Computed values

hybrid DFT (HSE06) run on Ag2SeO4 [Fddd] finished: theoretical E_g = 2.19 eV
r²SCAN+rVV10 run on BaAgAs [I41md] finished: theoretical E_g = 0.20 eV